{"formula": "one adsorbed Rh atom at a B-type step (triangular microfacet) of Rh(111) with an alternating Rh–In step edge", "xc": "GGA-PBEsol", "remark": "the same calculation in r2SCAN+rVV10 missed its lab check on barriers; the adatom is metastable, as it's lower once it enters or rearranges the surface; the added element's arrangement is assumed", "hopping activation energy on the upper side of the step, on the terrace [eV]": 0.202, "hopping activation energy along the base of the step [eV]": 0.722, "step-descent barrier by hopping, from the upper step edge [eV]": 1.052, "step-edge (Ehrlich–Schwoebel) barrier for interlayer hopping, descent saddle minus terrace saddle [eV]": 0.861, "interlayer diffusion barrier by the exchange (push-out) mechanism, from the upper step edge [eV]": 0.240, "E_ES (exchange), descent saddle relative to terrace saddle [eV]": 0.050}
{"formula": "Cu self-adatom at a close-packed step on Cu(100), Sn impurities filling alternate edge positions", "xc": "RPBE", "remark": "the same calculation in r2SCAN+rVV10 missed its lab check on barriers; the adatom is metastable, as it's lower once it enters or rearranges the surface; the added element's arrangement is assumed", "hopping activation energy on the upper side of the step, on the terrace [eV]": 0.510, "hopping activation energy along the base of the step [eV]": 0.334, "step-descent barrier by hopping, from the upper step edge [eV]": 0.629, "step-edge (Ehrlich–Schwoebel) barrier for interlayer hopping, descent saddle minus terrace saddle [eV]": 0.198, "interlayer diffusion barrier by the exchange (push-out) mechanism, from the upper step edge [eV]": 0.255, "E_ES (exchange), descent saddle relative to terrace saddle [eV]": -0.176}
{"formula": "one adsorbed Ir atom at a B-type step (triangular microfacet) of Ir(111) with an alternating Ir–Ni step edge", "xc": "r²SCAN+rVV10", "remark": "this method missed its lab check on barriers; the adatom is metastable, as it's lower once it enters or rearranges the surface; the slab's magnetism may be an artefact; the added element's arrangement is assumed", "hopping activation energy on the upper side of the step, on the terrace [eV]": 0.349, "hopping activation energy along the base of the step [eV]": 0.871, "step-descent barrier by hopping, from the upper step edge [eV]": 0.871, "step-edge (Ehrlich–Schwoebel) barrier for interlayer hopping, descent saddle minus terrace saddle [eV]": 0.277, "interlayer diffusion barrier by the exchange (push-out) mechanism, from the upper step edge [eV]": 0.350, "E_ES (exchange), descent saddle relative to terrace saddle [eV]": -0.244}